Simulation summary

zinc-blende MgS
functional: PBEsol
energy difference ΔE with respect to the P42/mnm phase: -19.93 meV/atom